Task: estimate the transition-state theory on r2SCAN+rVV10 result for the reaction [C5H14NSi]* + MoO2Cl2 → Cl* + [C5H14NSi]MoO2Cl* at a full inhibitor layer of (dimethylamino)trimethylsilane (bound by SiMe3(NMe2) → SiC5H14N* + ½ H2; 1.8 per nm²) on bare Pt(111) (1.67 nm² cell, gas at 10 Pa) (remark: not checked against measurements; from a constrained structure, not a true saddle; the product can fall back, so it assumes a further step that takes 1 s; the top may be a constrained point on the way into the layer; with estimated vibrations).
Answer: log10(net TOF / s⁻¹) at 250 °C, without competing reactions -4.1, log10(net TOF / s⁻¹) at 400 °C, without competing reactions -6.1 and log10(net TOF / s⁻¹) at 550 °C, without competing reactions -7.3

Q: What does r²SCAN give for an O atom (bonded to 1 In, 1 Ga and 1 Zn at 1.80 to 2.09 Å) in amorphous InGaZnO4 of low density (5.24 g/cm³) (defect-free, quenched sample 5) (remark: such values missed their lab check; a learned potential made the glass)?
A: The ¹⁷O quadrupolar coupling constant C_Q is 5.74 MHz and the EFG tensor asymmetry is 0.40.